Calculated properties

* Ni₂GaS₃ (space group Cc): r2SCAN luminous transmittance in daylight (10 nm film) 67 %, −ε1/ε2 at 633 nm 0.00, reflectivity at 633 nm 22 %, reflectance difference between polarizations at 633 nm 14 points, imaginary part of the interband dielectric function averaged over 800–2500 nm 15.0, average 700–1350 nm optical absorption per particle volume for a small spherical nanoparticle in water 11.5 μm² per μm³
* Hg₂SnGeAs₄ (space group I-4): r2SCAN+rVV10 luminous transmittance in daylight (10 nm film) 36 %, −ε1/ε2 at 1550 nm 0.00, reflectivity at 1550 nm 42 %, reflectance difference between polarizations at 1550 nm 1 points
* Cu₂GeTeSe₂ (space group Imm2): r2SCAN luminous transmittance in daylight (10 nm film) 47 %, −ε1/ε2 at 633 nm 0.00, reflectivity at 633 nm 29 %, reflectance difference between polarizations at 633 nm 9 points, imaginary part of the interband dielectric function averaged over 800–2500 nm 8.7, average 700–1350 nm optical absorption per particle volume for a small spherical nanoparticle in water 5.1 μm² per μm³
* SrMgSn (space group Pnma): r2SCAN luminous transmittance in daylight (10 nm film) 15 %, −ε1/ε2 at 633 nm 0.00, reflectivity at 633 nm 53 %, reflectance difference between polarizations at 633 nm 6 points, imaginary part of the interband dielectric function averaged over 800–2500 nm 3.9, average 700–1350 nm optical absorption per particle volume for a small spherical nanoparticle in water 1.25 μm² per μm³
* BaBi₃O₆ (space group R-3): r2SCAN+rVV10 luminous transmittance in daylight (10 nm film) 81 %, −ε1/ε2 at 633 nm 0.00, reflectivity at 633 nm 17 %, reflectance difference between polarizations at 633 nm 1 points